Calculated properties

crystal & system & method & remark & log10 of the net turnover frequency in s⁻¹ at 150 °C, neglecting competing reactions & log10 of the net turnover frequency in s⁻¹ at 250 °C, neglecting competing reactions & log10 of the net turnover frequency in s⁻¹ at 350 °C, neglecting competing reactions & log10 of the net turnover frequency in s⁻¹ at 450 °C, neglecting competing reactions \\
\hline
a-SiO$_2$ with an OH site density of 4.1 sites/nm² & reaction O-H* + Hf(MeCp)2Me2 → O-Hf(MeCp)2Me* + CH4 (Hf(MeCp)2Me2 = dimethylbis(methylcyclopentadienyl)hafnium), at a gas pressure of 10 Pa, in a 1.45 nm² simulation cell & transition-state theory on ωB97M-V//r²SCAN+rVV10 & r2SCAN+rVV10 missed its lab check on sticking probabilities; one patch of a glass that a learned potential made; the slab has a lower form & 2.8 & 1.8 & 1.2 & 0.7 \\